{"compound": "AmSbO4", "space_group": "P2_1/c", "method": "r2SCAN", "electron mass (along b) [m_e]": 3.3, "electron mass (at 5° from [101]) [m_e]": 3.8, "electron mass (at 4° from [10−1]) [m_e]": 7.2}
{"compound": "Rb2Cr2SnSe6", "space_group": "C2/m", "method": "r2SCAN+rVV10", "magnetic moment [μB per atom]": 0.00}